First-principles data

Compound, Case, Functional, Remark, "Hydrogen binding energy (positive when bound, relative to the free atom) for a charge-conserving reaction at q = -1 [eV]", Energy cost of removing the bound H as a free atom with EF at the conduction band edge of 4H-SiC [eV]
C on Si's site with added H near the interface of nitrided SiO2 on the polar faces of 4H-SiC, "3.2 Å into the 4H-SiC from interface 1, the Si face, (0001), of 4H-SiC against nitrided SiO2", hybrid DFT (HSE06), one site in one model; not checked against measurements, 3.50, 3.50